Simulation summary

Task: estimate the PBEsol on HSE06 geometries result for Ca on Al's site next to Ga on Al's site in wurtzite AlN in P63mc (charge +1, spin 1, about C1 symmetry, nucleus: Al with 4 N at 1.85 to 1.90 Å, 1.9 Å from the atom with the most spin).
Answer: quadrupole coupling eQVzz/h of ²⁷Al 4.91 MHz and net spin on the atom (in its Voronoi cell) -0.001 electrons

Q: What does DD-PBE0 on HSE06 geometries give for a F_O-Ca_Al pair in sapphire (aluminum(III) oxide) (charge +2, spin 1, about C1 symmetry, nucleus: Al with 6 O at 1.80 to 2.15 Å, 2.15 Å from the atom with the most spin)?
A: The quadrupole coupling eQVzz/h of ²⁷Al is -7.01 MHz and the net spin on the atom (in its Voronoi cell) is -0.008 electrons.